Within r²SCAN+rVV10 with HSE06 band edges, C2/m Lu2Si2O7(110) on P-1 Mg2V2O7(001) is found to have a VBO (Lu2Si2O7 relative to Mg2V2O7) of -0.32 eV and a CBO (Lu2Si2O7 relative to Mg2V2O7) of 2.18 eV.